Compound  Case  Method  Remark  Result
amorphous Ga-Zn oxide (Ga:Zn = 5:1)  Ga atom (bonded to 5 O; to 4 O without the defect; 2.27 Å from the defect) at interstitial H (charge -1; as a hydroxyl; nearest metals Ga at 2.3 Å, Zn at 2.4 Å, Ga at 2.6 Å, Ga at 3.1 Å and Zn at 3.2 Å)  HSE06 on r2SCAN geometries  such values missed their lab check; a learned potential made the glass; metals trap two of the electrons  quadrupole coupling C_Q of ⁷¹Ga 9.3 MHz
In-Ga-Zn oxide (amorphous, 1:4:1 metal atomic ratio)  Ga atom (bonded to 4 O; 3.95 Å from the defect) at an O vacancy (charge +2; the missing O was bonded to 1 Ga and 2 Zn; nearest metals Ga at 2.2 Å, Zn at 2.4 Å, Zn at 2.6 Å, Ga at 3.2 Å and Ga at 3.5 Å)  HSE06 on r2SCAN geometries  such values missed their lab check; a learned potential made the glass; includes a lasting rearrangement of the glass  quadrupole coupling C_Q of ⁷¹Ga 19.5 MHz
amorphous Ga2O3  Ga atom (bonded to 5 O at 1.86 to 2.05 Å), melt-quench model no. 8, without defects  DFT (r2SCAN)  such values missed their lab check; a learned potential made the glass; the sign means little, as η is near 1  quadrupole coupling C_Q of ⁷¹Ga 9.4 MHz; field-gradient asymmetry η 1
amorphous In-Ga mixed oxide with a molar In-to-Ga ratio of 1:2  Ga atom (neighbours O at 1.81, 1.89 and 1.92 Å; H at 1.54 Å; nearest metal Ga at 2.93 Å; 1.54 Å from the defect) at an O vacancy with two H 3.5 and 4.1 Å away (charge 0; as two H on metals; the missing O was bonded to 1 In and 2 Ga; the metals nearest to the vacant site are Ga at 2.0 Å, In at 2.0 Å, Ga at 2.3 Å, In at 3.0 Å and In at 3.5 Å)  LAK on r2SCAN geometries  such values missed their lab check; a learned potential made the glass  quadrupole coupling C_Q of ⁷¹Ga -22.7 MHz; field-gradient asymmetry η 0.81
amorphous In-Ga-Zn oxide (In:Ga:Zn = 2:3:1)  Ga atom (bonded to 5 O; 3.80 Å from the defect) at an O vacancy (charge +2; the missing O was bonded to 4 In; nearest metals In at 2.2 Å, In at 2.4 Å, In at 2.6 Å, Ga at 2.7 Å and In at 2.8 Å)  HSE06 on r2SCAN geometries  such values missed their lab check; a learned potential made the glass  quadrupole coupling C_Q of ⁷¹Ga 11.3 MHz
amorphous In-Ga mixed oxide with a molar In-to-Ga ratio of 1:5  Ga atom (bonded to 5 O; to 4 O without the defect; 3.80 Å from the defect) at an O vacancy (charge +2; the missing O was bonded to 3 Ga; nearest metals Ga at 2.1 Å, Ga at 2.3 Å, Ga at 2.7 Å, Ga at 2.7 Å and Ga at 3.8 Å)  LAK on r2SCAN geometries  such values missed their lab check; a learned potential made the glass  quadrupole coupling C_Q of ⁷¹Ga 13.4 MHz
In-Ga-Zn oxide (amorphous, 2:1:3 metal atomic ratio)  Ga atom (bonded to 4 O; 3.47 Å from the defect) at interstitial H (charge -1; as H on metal; nearest metals Zn at 1.7 Å, In at 1.9 Å, Zn at 2.9 Å, Zn at 3.4 Å and Ga at 3.5 Å)  LAK on r2SCAN geometries  such values missed their lab check; a learned potential made the glass; usually not the lowest form at this charge; includes a lasting rearrangement of the glass  quadrupole coupling C_Q of ⁷¹Ga -8.6 MHz
amorphous In-Ga mixed oxide with a molar In-to-Ga ratio of 3:1  Ga atom (bonded to 5 O; to 6 O without the defect; 2.27 Å from the defect) at an O vacancy (charge +2; the missing O was bonded to 2 In and 1 Ga; nearest metals In at 2.3 Å, Ga at 2.3 Å, In at 2.4 Å, Ga at 3.2 Å and In at 3.4 Å)  DFT (r2SCAN)  such values missed their lab check; a learned potential made the glass; includes a lasting rearrangement of the glass  quadrupole coupling C_Q of ⁷¹Ga -22.9 MHz; field-gradient asymmetry η 0.63
amorphous Ga-Zn mixed oxide with a molar Ga-to-Zn ratio of 2:1  Ga atom (bonded to 4 O at 1.82 to 1.90 Å), melt-quench model no. 3, without defects  DFT (r2SCAN)  such values missed their lab check; a learned potential made the glass  quadrupole coupling C_Q of ⁷¹Ga -16.6 MHz; field-gradient asymmetry η 0.81
amorphous Ga-Zn oxide (Ga:Zn = 1:1)  Ga atom (bonded to 5 O at 1.86 to 2.14 Å), defect-free, quenched sample 4  DFT (r2SCAN)  such values missed their lab check; a learned potential made the glass  quadrupole coupling C_Q of ⁷¹Ga 12.7 MHz; field-gradient asymmetry η 0.53
amorphous In-Ga-Zn oxide (In:Ga:Zn = 1:3:6)  Ga atom (bonded to 5 O; to 4 O without the defect; 2.57 Å from the defect) at interstitial H (charge -1; as a hydroxyl; nearest metals Zn at 2.3 Å, Zn at 2.5 Å, Ga at 2.6 Å, Ga at 2.6 Å and Zn at 2.7 Å)  HSE06 on r2SCAN geometries  such values missed their lab check; a learned potential made the glass; it may ionize in a larger cell; metals trap two of the electrons, and in HSE06 such forms are almost never as stable as charge +1  quadrupole coupling C_Q of ⁷¹Ga -14.6 MHz
amorphous Ga-Zn mixed oxide with a molar Ga-to-Zn ratio of 1:5  Ga atom (bonded to 4 O; 3.73 Å from the defect) at interstitial H (charge +1; as a hydroxyl; nearest metals Zn at 2.4 Å, Zn at 2.5 Å, Zn at 2.5 Å, Zn at 2.6 Å and Zn at 2.8 Å)  DFT (r2SCAN)  such values missed their lab check; a learned potential made the glass; includes a lasting rearrangement of the glass  quadrupole coupling C_Q of ⁷¹Ga -14.1 MHz; field-gradient asymmetry η 0.52